stibnite Sb2S3 (Pnma), B on Sb's site, on the 4c site with 6 S neighbours at a mean 2.84 Å; r2SCAN+rVV10; distance from the B atom to its nearest neighbour, S (charge 0) 1.82 Å; displacement of the B atom from the lattice site (charge 0) 1.17 Å; distance from the B atom to its nearest neighbour, S (charge -2) 1.78 Å; displacement of the B atom from the lattice site (charge -2) 1.39 Å